First-principles data

According to r2SCAN+rVV10, the band of the Si-O stretch of OH bonded to Si (mixed with the motion of the slab's own bonds; bend of OH bonded to Si; the higher in wavenumber of 2 such; one mode per cell) at the reacting site after the step O-HfI3* + H → O-HfI2* + HI (earlier: HfI4 binds at O-H and loses I as HI) on hydroxylated (101) face of α-cristobalite SiO2 with 4.9 OH nm⁻² present as single silanols (1.6 nm² surface cell) (remark: the product may have lower forms) has an average length of the stretching bonds of 1.619 Å, a longitudinal Cartesian force constant between the bonded atoms of 27.7 eV/Å² and a contribution of the assigned motion to the band of 62 %.